First-principles data

ScPt5Sb (space group P4/mmm, tetragonal) by r2SCAN meta-GGA → atomic volume 17.3 Å3/atom
Ta2WMo6 (space group C2/m, monoclinic), uniaxially strained by -1% along [001] by HSE06 hybrid DFT → atomic volume 15.9 Å3/atom
MgCd3Zn2Te6 (space group P3m1, trigonal) by PET-OMAD-S+D3(BJ) (machine-learned potential) → atomic volume 30.8 Å3/atom
Sn3Ge3Se5Te (space group P4mm, tetragonal) by AM05 → atomic volume 25.1 Å3/atom